First-principles data

perovskite SrHfO3 with 1 Sc for Hf and 1 interstitial H in 8 formula units, lowest arrangement found, stress-free, space group P1 | r2SCAN+rVV10 (remark: not checked against measurements) | maximum O displacement from the ideal position 0.53 Å | average H bond length 0.983 Å | shortest H–ligand distance 0.983 Å | effective CN of H atoms 1